r2SCAN+rVV10 gives an Er substitutional on Mg in ordered Mg<sub>0.75</sub>Cd<sub>0.25</sub>Te in P-43m, cubic (alloy with ordered site occupancies) a Bader charge of the Er atom (defect charge +1) of 1.77 e and a Bader charge of the Er atom (defect charge -1) of 1.71 e.